r2SCAN+rVV10 gives the band of the Si-O stretch of OH bonded to Ir and Si (one mode per cell) at the reacting site after the step O-H* + Ir(EtCp)(cod) → O-Ir(cod)* + EtCpH (cod = 1,5-cyclooctadiene) on (101) surface of α-cristobalite SiO2 with 4.9 Q³ silanols/nm² (1.6 nm² per periodic cell) (remark: not checked against measurements; the product may have lower forms) an IR intensity per cell with the field normal to the surface of 39 km/mol.

r2SCAN+rVV10 gives the band of the antisymmetric C-H stretch of CH2 bonded to two C (one mode per cell) at the reacting site after the step Ru(chd)(CO)3 → Ru(chd)(CO)2* + CO (chd = 1,3-cyclohexadiene) on (0001)-oriented β-Si3N4 with 6.0 NH2 and 6.0 NH surface species per nm² (1.5 nm² per periodic cell) (remark: not checked against measurements; the product may have lower forms) an IR intensity per cell with the field normal to the surface of 13 km/mol.